Computed values

tetragonal TiZrPb$_2$O$_6$ (P4/mmm) (relaxed from Pmmm) was studied in GGA-PBE, where its energy relative to the P4/mmm structure equals 0.00 meV/atom.
Within MACE-MPA-0 (machine-learned potential), tetragonal ZnAg (P4/mmm) (Cmmm starting structure) is found to have an energy relative to the P4/mmm structure of 0.00 meV/atom.
orthorhombic InAs (Cmcm) was studied in SCAN (remark: doubtful: it includes the strain energy of another functional's geometry), where its energy relative to the P4/mmm structure equals -216.5 meV/atom.
Within GGA-PBEsol, tetragonal TiZrSr$_2$O$_6$ (P4mm) is found to have an energy relative to the P4/mmm structure of -4.39 meV/atom.
tetragonal TiZrBa$_2$O$_6$ (P4mm) was studied in RPBE (remark: doubtful: it includes the strain energy of another functional's geometry), where its energy relative to the P4/mmm structure equals -21.44 meV/atom.
orthorhombic CuNi (Cmmm) was studied in WC (remark: doubtful: it includes the strain energy of another functional's geometry), where its energy relative to the P4/mmm structure equals 16.49 meV/atom.